Crystal	Space group	Method	Result	experiment
Sc2Se2S	R-3m	r2SCAN+rVV10	density 4.06 g/cm³; energy above competing phases 76 meV/atom; cohesive energy 5.36 eV/atom	-
BaRu2O8	C2/m	r2SCAN	density 4.31 g/cm³; energy above competing phases 100 meV/atom; cohesive energy 4.66 eV/atom; states at Fermi level 0.57 per eV per atom	-
PtBr2	Pnnm	r2SCAN	density 6.18 g/cm³; energy above competing phases 53 meV/atom; cohesive energy 3.05 eV/atom	PtBr2 (phase not stated): density 6.65 g/cm³ (298 K), cohesive energy 2.96 eV per atom (heats of formation)
Fe2CoNi3Pt3	C2	r2SCAN	density 13.56 g/cm³; energy above competing phases 61 meV/atom; cohesive energy 5.19 eV/atom; states at Fermi level 0.73 per eV per atom	-
Cs4CoTiO6	Amm2	r2SCAN+U	density 4.42 g/cm³; energy above competing phases 32 meV/atom	-
CaAl2Se4	Cccm	r2SCAN+rVV10	density 3.90 g/cm³; energy above competing phases 6 meV/atom; cohesive energy 4.32 eV/atom	-
Ba3Al4O9	P-31c	r2SCAN	density 3.99 g/cm³; energy above competing phases 133 meV/atom; cohesive energy 6.02 eV/atom	-
AgZn3	Pnma	r2SCAN	density 8.49 g/cm³; energy above competing phases 26 meV/atom; cohesive energy 1.83 eV/atom; states at Fermi level 0.23 per eV per atom	-
Hf7TiO16	P1	r2SCAN	density 9.78 g/cm³; energy above competing phases 38 meV/atom; cohesive energy 7.65 eV/atom	-
Ba2UO5	Pnma	r2SCAN+U	density 6.99 g/cm³; energy above competing phases 46 meV/atom	-
BaAu11Sn	C2/m	r2SCAN	density 15.27 g/cm³; energy above competing phases 33 meV/atom; cohesive energy 3.52 eV/atom; states at Fermi level 0.25 per eV per atom	-
Mg6NbO8	Cmme	r2SCAN	density 3.96 g/cm³; energy above competing phases 57 meV/atom; cohesive energy 5.53 eV/atom	-